Calculated properties

[HSE] double perovskite MgLa2GeO6, Re replacing Ge (Re_{Ge}), site fraction 1/4 (remark: doubtful: two programs disagree under PBEsol): ΔE_sub = 1.39 eV
[r²SCAN] Ag12Ga3Sn (P4/mmm), Li substituting for Ga (site 2 of 2), 1 in 6: ΔE_sub = -0.70 eV
[AM05] moissanite-6H (carborundum), O replacing C (O_{C}) (site 3 of 3), site fraction 1/24 (remark: doubtful: it includes the strain energy of another functional's geometry): ΔE_sub = -0.60 eV
[r²SCAN] K2SnZrSe4 (P2/m), In substituting for Zr, 1 in 4 (remark: doubtful): ΔE_sub = 2.87 eV
[HSE] Sb1 Si1 V1 (No. 129), Mo replacing vanadium (Mo_{V}), site fraction 1/8: ΔE_sub = 0.37 eV
[r²SCAN] L10 titanium monoaluminide, Si replacing Ti (Si_{Ti}), site fraction 1/16: ΔE_sub = 0.30 eV
[SevenNet-l3i5 (machine-learned potential)] SrCaRu2O6 (Amm2), H substituting for O (site 2 of 4), 1 in 18: ΔE_sub = 3.02 eV
[LDA] K2 La1 O4 Y1 (No. 10), Sr replacing K (Sr_{K}) (site 2 of 2), site fraction 1/8 (remark: doubtful: it includes the strain energy of another functional's geometry): ΔE_sub = -0.38 eV
[r2SCAN+SOC] La8 N1 P3 S3 (No. 166), Cl replacing S (Cl_{S}), site fraction 1/6 (remark: doubtful: it includes the strain energy of another functional's geometry): ΔE_sub = 0.72 eV
[PET-OMat-S (machine-learned potential)] Cu1 Sb1 U1 (No. 194), Y replacing U (Y_{U}), site fraction 1/12: ΔE_sub = -0.84 eV
[GGA-PBEsol] RhPd3As8 (R-3), Pt substituting for Pd, 1 in 6: ΔE_sub = -0.51 eV
[PET-OMat-S+D3(BJ) (machine-learned potential)] Hf1 S2 Se2 Ti1 (No. 156), N replacing S (N_{S}) (site 2 of 4), site fraction 1/12: ΔE_sub = 0.86 eV
[GGA-PBEsol] K1 Na1 O6 Ru2 (No. 15), Sr replacing K (Sr_{K}), site fraction 1/4 (remark: not the ground state): ΔE_sub = -2.30 eV
[rev-vdW-DF2] Pt2 Sn3 (No. 167), Bi replacing Sn (Bi_{Sn}), site fraction 1/18 (remark: doubtful: it includes the strain energy of another functional's geometry): ΔE_sub = 0.47 eV
[GGA-PBEsol] delafossite PdCoO2, Hf replacing Pd (Hf_{Pd}), site fraction 1/7: ΔE_sub = -3.46 eV
[GGA-PBEsol] BaGa4O7 (Pmn21), Zn substituting for Ga (site 2 of 2), 1 in 16: ΔE_sub = 3.18 eV
[GGA-PBEsol] Cu1 Mn2 S4 (No. 141), Ge replacing Mn (Ge_{Mn}), site fraction 1/8: ΔE_sub = 0.71 eV
[LDA] G-phase MnAl12, Sn replacing Al (Sn_{Al}), site fraction 1/24 (remark: doubtful: it includes the strain energy of another functional's geometry): ΔE_sub = 0.68 eV
[r²SCAN] strontium thioaluminate (No. 66), Zn replacing Al (Zn_{Al}), site fraction 1/12: ΔE_sub = 2.95 eV
[GGA-PBEsol] rock-salt CaO (Fm-3m), As substituting for O, 1 in 16: ΔE_sub = 8.02 eV
[GGA-PBEsol] β-Al2TiO5 (Cmcm), P substituting for Al, 1 in 12 (remark: doubtful: the cell isn't fully relaxed): ΔE_sub = 5.20 eV
[HSE] chalcopyrite magnesium silicon arsenide, Y replacing Mg (Y_{Mg}), site fraction 1/16 (remark: doubtful: it includes the strain energy of another functional's geometry): ΔE_sub = 0.46 eV
[GGA-PBEsol] yttrium tetraboride (No. 127), Br replacing B (Br_{B}) (site 2 of 3), site fraction 1/32: ΔE_sub = 6.14 eV
[LDA] stannite Cu2CdSnS4 (I-42m), Bi substituting for Cd, 1 in 4 (remark: doubtful: it includes the strain energy of another functional's geometry): ΔE_sub = 2.04 eV
[optB88-vdW] Mg2 Sc1 Zn1 (No. 99), Cd replacing Zn (Cd_{Zn}), site fraction 1/8 (remark: doubtful: it includes the strain energy of another functional's geometry): ΔE_sub = 0.21 eV
[r2SCAN+SOC] Ni1 Rh2 Zn4 (No. 139), Au replacing Zn (Au_{Zn}), site fraction 1/16: ΔE_sub = 1.07 eV
[GGA-PBEsol] WMo3CrC5 (Amm2), Cu substituting for Cr, 1 in 5: ΔE_sub = 3.70 eV
[PET-OMat-S (machine-learned potential)] C4 Cr1 Nb1 Ta2 (No. 160), Hf replacing Nb (Hf_{Nb}), site fraction 1/4: ΔE_sub = -1.08 eV
[HSE] Cu1 P2 Zr1 (No. 129), Mn replacing Cu (Mn_{Cu}), site fraction 1/8: ΔE_sub = 0.10 eV
[r2SCAN+rVV10+SOC] S1 Sc2 Se1 (No. 194), P replacing Se (P_{Se}), site fraction 1/8: ΔE_sub = 0.37 eV
[GGA-PBEsol] Y5Ge3 (P63/mcm), La substituting for Y (8-fold site), 1 in 20: ΔE_sub = 0.52 eV
[HSE] Ag2 Cd1 Sn1 Te4 (No. 121), Se replacing Te (Se_{Te}), site fraction 1/16 (remark: doubtful: it includes the strain energy of another functional's geometry): ΔE_sub = -0.16 eV